When rhombohedral NaS6Ta3 (R32, No. 155) is calculated with r²SCAN+rVV10, from the optical spectrum, the plasma frequency of the Drude term is 2.69 eV.
When orthorhombic SbTeI (antimony telluride iodide) (Pnma, No. 62) is calculated with HSE06+D3, the computed Eg (direct) is 1.60 eV, the density is 6.38 g cm⁻³ and the formation energy ΔEcp relative to the most competing phases is -27 meV per atom. In experiments on it, the density is 5.96 g/cm³ (298 K, X-ray).
When triclinic Ba4KS12Ta3 (P1, No. 1) is calculated with r²SCAN+rVV10, the mean atomic volume is 30.8 Å3/atom.
When monoclinic ClIZr (C2/m, No. 12) is calculated with HSE06, the computed band-gap energy is 1.06 eV.
We ran r²SCAN+D4 on monoclinic Bi2OS2 (C2/m, No. 12) and found that its density is 6.87 g cm⁻³.
We ran PBE on rhombohedral AuNa4PbSb (R3m, No. 160) and found that its ΔHf is -0.33 eV atom⁻¹.
We ran HSE06 on trigonal F6Hg3SiTe2 (P-3m1, No. 164) and found that its computed band-gap energy is 3.38 eV.
When orthorhombic AlAuHf (Pnma, No. 62) is calculated with r²SCAN, the ΔHf is -0.59 eV atom⁻¹.
We ran isotropic Eliashberg theory in PBEsol on BaLaAu2Sb2 (P-3m1) and found that its isotropic Eliashberg Tc is 1.0 K.
We ran r²SCAN+rVV10 on BaNiHfSe3 (Cmcm) and found that its computed band-gap energy is 0.00 eV.
When monoclinic NaP2SbSe6 (P21, No. 4) is calculated with HSE06, the computed band-gap energy is 2.38 eV.
When rhombohedral Cl6RbV (R-3, No. 148) is calculated with r²SCAN+rVV10, the mean atomic volume is 24.9 Å3/atom.
When monoclinic CoPdTe4 (C2/m, No. 12) is calculated with r²SCAN+rVV10, the ΔHf is -0.26 eV atom⁻¹.
We ran HSE06 on trigonal O6SnSrTe (P312, No. 149) and found that its computed band-gap energy is 4.69 eV.
We ran r²SCAN+D4 on Cu2SO4 (Fddd) and found that its density is 4.32 g cm⁻³ and its formation energy ΔEcp relative to the most competing phases is 83 meV per atom. As measured, it has a density of 3.605 g/cm³.
We ran r²SCAN, from the Fermi surface on zvyagintsevite (PbPd3) and found that its ⟨ωp⟩ is 1.82 eV.
When Pb2Si2PoO8 (R-3m) is calculated with HSE06, the computed Eg (direct) is 3.47 eV.
We ran r²SCAN+D4 on cubic Bi2CdS4 (Fd-3m, No. 227) and found that its mean atomic volume is 26.7 Å3/atom.
When CdIn2Se4 (P-42m) is calculated with DD-r²SCANH with spin-orbit coupling, the DD-r2SCANH minimum direct gap minus fundamental gap is 0.00 eV.
When Sc2B (R-3m) (wavelength: 633, thickness: 10) is calculated with PBEsol, for the best-conducting or the mean polarisation (remark: above a zero of ε1 at 3.32 eV that is too damped to count), the lowest plasmon excitation energy (polarization-averaged or polarized along the best-conducting direction) is 6.08 eV.
When monoclinic ordered As2Te1.5S1.5 (Pc, No. 7) is calculated with r²SCAN+rVV10 (remark: without LO-TO splitting), the highest Γ-point phonon frequency is 367 cm-1.
We ran HSE06 on monoclinic B3Na2O6Rb (Cc, No. 9) and found that its ΔHf is -2.32 eV atom⁻¹.
We ran PBEsol on La2CI (P63/mmc) and found that its magnetization M is 0.00 Bohr magnetons per atom.
When trigonal Se5Ta3Te (P3m1, No. 156) is calculated with r²SCAN+rVV10, the mean atomic volume is 23.1 Å3/atom.
We ran HSE06 on tetragonal MoSe4Tl2 (I-42m, No. 121) and found that its computed Eg (direct) is 1.96 eV.
When monoclinic CsCuF4 (C2/c, No. 15) is calculated with r²SCAN+rVV10, the density is 4.69 g cm⁻³, the formation energy ΔEcp relative to the most competing phases is 21 meV per atom and the cohesive energy of the solid is 3.64 eV atom⁻¹.
When WOsBe (Ima2) is calculated with r²SCAN, the ΔHf is -0.24 eV atom⁻¹.
We ran HSE06+D3 on monoclinic AgBr5Pb2 (C2/c, No. 15) and found that its computed Eg (direct) is 3.03 eV, its density is 6.77 g cm⁻³ and its formation energy ΔEcp relative to the most competing phases is 4 meV per atom.
We ran r²SCAN+rVV10 on monoclinic BrCl4Cs (P21/c, No. 14) and found that its mean atomic volume is 31.5 Å3/atom.
We ran r²SCAN+rVV10 on CsBrCl2 (R-3m) and found that its ΔHf is -1.34 eV atom⁻¹.
When corundum-type indium sesquioxide is calculated with r²SCAN, the density is 7.23 g cm⁻³, the formation energy ΔEcp relative to the most competing phases is 21 meV per atom and the cohesive energy of the solid is 4.49 eV atom⁻¹. As measured, it has a density of 7.311 g/cm³ (hexagonal). As measured, In2O3 (cubic, Ia-3) has a cohesive energy of 4.4626 eV per atom (0 K).
When Li2WO3(TeO3) (R3) is calculated with r²SCAN, the r2SCAN electronic dielectric constant is 4.10.